Simulation summary

formula, case, method, remark, "log10[k(400 °C)/s⁻¹], starting from the adsorbed state", "log10[k(600 °C)/s⁻¹], starting from the adsorbed state", "log10[k(800 °C)/s⁻¹], starting from the adsorbed state", "log10[k(1000 °C)/s⁻¹], starting from the adsorbed state"
"clean Si(001)-2×1, strained by +1.5% in its plane", "reaction PH3(g) → PH2* + H* (dissociative adsorption) at the two atoms of one dimer (bare Si and bare Si), 2.44 nm² cell", transition-state theory on r2SCAN+rVV10, this method missed its lab check on barriers, 8.1, 9.1, 9.8, 10.2